According to DFT-r2SCAN, monoclinic Pb3ZnSe3Te [Pm, No. 6] has a hole mass (harmonic mean over directions) of 0.661 m_e.
According to DFT-r2SCAN, trigonal InAl5As3P3 [P3m1, No. 156] (-2.25% uniaxial strain along [11-20], other dimensions held) has a hole mass (harmonic mean over directions) of 0.321 m_e, an energy relative to the unstrained cell of 5.420 meV/atom and a uniaxial stress, positive in tension of -3.475 GPa.
According to GAM, orthorhombic NaTlAu2I4 [I222, No. 23] has a hole mass (harmonic mean over directions) of 0.992 m_e.
At the DFT-PBEsol level, monoclinic Na2AuGaF6 [C2/m, No. 12] (+0.5% biaxial strain in the (100) plane) (remark: doubtful) shows a hole mass (harmonic mean over directions) of 4.891 m_e.
According to DFT-r2SCAN, orthorhombic MgTa2S4 [Pnnm, No. 58] has a hole mass (harmonic mean over directions) of 0.523 m_e.
At the DFT-r2SCAN level, tetragonal CsRbCa2Sb2 [P4mm, No. 99] (on the lattice of CsRbCa2Bi2) (remark: doubtful) shows a hole mass (harmonic mean over directions) of 2.639 m_e.
According to SOGGA, cubic BaGeBr6 [Fm-3m, No. 225] (remark: doubtful) has a hole mass (harmonic mean over directions) of 1.921 m_e.
According to r²SCAN+rVV10, rhombohedral ZnSnO3 [R32, No. 155] has a hole mass (harmonic mean over directions) of 1.642 m_e.
Measurements on unstrained C (diamond, Fd-3m) find a hole mass of 1.1 m_e (300 K). According to SCC-DFTB (tight binding), monoclinic C [C2/m, No. 12] (-0.5% uniaxial strain along [100]) has a hole mass (harmonic mean over directions) of 0.704 m_e, an energy relative to the unstrained cell of 0.628 meV/atom and a uniaxial stress, positive in tension of -6.687 GPa.
At the DFT-r2SCAN level, cubic CaLa2O4 [Fd-3m, No. 227] shows a hole mass (harmonic mean over directions) of 2.369 m_e.
According to DFT-PBEsol, tetragonal HfNb2WO10 [P4, No. 75] (at 10 GPa) (remark: doubtful) has a hole mass (harmonic mean over directions) of 0.576 m_e.
According to OFR2, rhombohedral MgSc2SiSe6 [R-3, No. 148] has a hole mass (harmonic mean over directions) of 0.234 m_e.
At the v2-sregTM level, Mg3HgS3Se [Amm2] shows a hole mass (harmonic mean over directions) of 0.524 m_e.
At the LAK level, trigonal HfZr2S2Se4 [P3m1, No. 156] shows a hole mass (harmonic mean over directions) of 0.313 m_e.
According to DFT (LDA), titanite-type CaGe2O5 [C2/c, No. 15] has a hole mass (harmonic mean over directions) of 2.621 m_e.
At the rev-vdW-DF2 level, monoclinic CdGeO2 [Cm, No. 8] (remark: doubtful: it relaxed to a cell whose proportions differ from the given one's by over 8%) shows a hole mass (harmonic mean over directions) of 0.913 m_e.
At the rev-vdW-DF2 level, CdI2-type SiS2 (at 4 GPa) shows a hole mass (harmonic mean over directions) of 0.497 m_e.
At the DFT-PBEsol level, scheelite-type BaWO4 (+2.25% shear strain between [001] and [110]) (remark: doubtful) shows a hole mass (harmonic mean over directions) of 2.847 m_e.
According to GAM, tetragonal Ba4PbBr10 [I4/m, No. 87] (remark: doubtful) has a hole mass (harmonic mean over directions) of 1.133 m_e.
At the DFT-r2SCAN level, monoclinic K2CaTiSe4 [P2/m, No. 10] shows a hole mass (harmonic mean over directions) of 0.395 m_e.
According to DFT-r2SCAN, tetragonal MgZrN2 [I4_1/amd, No. 141] has a hole mass (harmonic mean over directions) of 0.436 m_e, a shear modulus (Hill average) of 143.5 GPa, a Young's modulus (Hill average) of 347.2 GPa, an elastic constant C11 of 414.4 GPa and an elastic constant C12 of 134.0 GPa.
At the PBEsol+D3 level, triclinic C26H12Se8 [P-1, No. 2] shows a hole mass (harmonic mean over directions) of 2.240 m_e.
At the DFT-r2SCAN level, willemite-II Si3N4 (+1% biaxial strain in the (001) plane) (remark: doubtful) shows a hole mass (harmonic mean over directions) of 1.333 m_e.
According to rev-vdW-DF2, monoclinic C6H14N8NiO2 [P2_1/c, No. 14] (at 8 GPa) (remark: doubtful) has a hole mass (harmonic mean over directions) of 3.593 m_e.